| crystal | symmetry | case | theory | remark | result |
|---|---|---|---|---|---|
| AgO | P42/mmc | - | r²SCAN | without LO-TO splitting | top optical phonon 467 cm-1 |
| MnIrCoGe | F-43m | at 12 GPa | r²SCAN | - | lattice constant a 5.827 Å; density 12.71 g/cm³; mean distance to the nearest neighbour 2.523 Å; shortest distance from Co to its first shell of neighbours 2.523 Å; longest distance from Co to its first shell of neighbours 2.523 Å; change in volume -4.819 % |
| CdBeGeSO3 | P1 | - | r²SCAN | - | static permittivity 9.6 |
| HfSeH2 | I4mm | - | WC | - | hole mass (harmonic mean over directions) 0.324 m_e |